Ti at the Σ13 (320)[001] symmetric tilt grain boundary in fcc Cu, 0.69 nm² per solute atom by r²SCAN (remark: not checked against measurements) -> free surface segregation energy E_seg (bulk Cu substitutional reference, most stable site on either fracture surface, exothermic negative) -0.27 eV